Within PET-OMAD-S (machine-learned potential), tetragonal CGe4Sn(100) surface (I-4m2) (7.6 Å film, hydrogen-capped) is found to have a surface energy relative to the bulk and H2 molecules of -0.153 J/m².